First-principles data

When Co on Si's site in 3C-SiC (space group F-43m) (3C polytype, charge -2, spin 3/2, about Td symmetry, nucleus: Co with 4 C at 2.02 Å, part of the defect and with the most spin) is calculated with r²SCAN on HSE06 geometries (remark: not checked against measurements), the quadrupole coupling eQVzz/h of ⁵⁹Co is 0.00 MHz.

When a 6-atom Ni cluster on β-Si3N4(10-10) with 4.5 NH2 and 4.5 NH per nm² (lowest form found, unreacted with the surface) is calculated with r²SCAN+rVV10 (remark: this method missed its lab check; an atom lies within the surface; rests on an intact structure that is metastable against reacting with the surface), the energy to split into adsorbed clusters of 4 and 2 atoms is 2.19 eV.